Computed values

According to r²SCAN, an O atom (bonded to 2 In and 1 Zn; 2.13 Å from the defect) at an O vacancy (charge +2; the missing O was bonded to 1 In and 3 Zn; nearest metals Zn at 1.9 Å, Zn at 2.1 Å, In at 2.6 Å, Zn at 2.9 Å and Ga at 3.3 Å) in InGaZnO₄ (amorphous, quench rate = 270 K/ps) (remark: such values missed their lab check; a learned potential made the glass; includes a lasting rearrangement of the glass) has a quadrupole coupling C_Q of ¹⁷O of 5.84 MHz and a field-gradient asymmetry η of 0.41.